Simulation summary

compound & symmetry & case & theory & remark & result \\
\hline
C10H4Cl4N2O2 & C2/c, No. 15 & at 6 GPa & rVV10 & - & lowest optical phonon frequency at Γ (imaginary shown as negative) 34.20 cm^-1 \\
Au2MnSn & Fm-3m, No. 225 & +1.5% uniaxial strain along [111] & PBEsol+DMFT & - & maximum long-time d-shell magnetic moment in the paramagnetic phase 3.796 μB; maximum short-time (τ = 0) d-shell moment 3.878 μB \\
CaZn5As4 & P-3m1 & - & PET-MAD-S 1.6 (machine-learned potential) & - & E_form -0.45 eV atom⁻¹ \\
MoO6TiV2 & R3, No. 146 & - & PBEsol & - & E_form -2.39 eV atom⁻¹ \\
Cd5S2Se4Sn & C2/m, No. 12 & - & PET-MAD-S 1.6 (machine-learned potential) & - & lowest optical phonon frequency at Γ (imaginary shown as negative) 40.86 cm^-1 \\
AsAuCa & P-6m2, No. 187 & - & PBEsol & - & E_form -0.85 eV atom⁻¹ \\
BaNiO2 & Cmcm, No. 63 & +2.4% biaxial strain in the (100) plane, other dimensions held & MACE-MPA-0 (machine-learned potential) & - & E_strain 10.15 meV per atom; mean biaxial stress (tension positive) 3.686 GPa \\
CsCl-type barium monoxide & Pm-3m, No. 221 & - & r2SCAN & doubtful & volume per atom 18.3 Å^3/atom \\
GaK3P2 & C2/c, No. 15 & - & PBEsol & - & E_form -0.34 eV atom⁻¹ \\
Co2CuZr3 & P4/mmm, No. 123 & - & TM & doubtful: it includes the strain energy of another functional's geometry & E_form -0.20 eV atom⁻¹ \\
BeCdSnO4 & P-421m & - & MACE-MPA-0 (machine-learned potential) & - & volume per atom 13.2 Å^3/atom \\
AlIn4Mg2Sn4Zn & I222, No. 23 & -1.5% biaxial strain in the (010) plane, other dimensions held & r2SCAN & - & mean biaxial stress (tension positive) -1.818 GPa \\